{"formula": "Mg3O4V", "sg": "No. 221", "case": "temperature: 300", "xc": "HSE06", "proportion of heat-carrying phonon scattering due to 4-phonon interactions at 300 K (Peierls-Boltzmann equation, HSE06 hybrid functional) [%]": 7.4, "phonon MFP at 50% of cumulative κ_L at 300 K from the HSE06 Boltzmann transport equation [nm]": 95.0}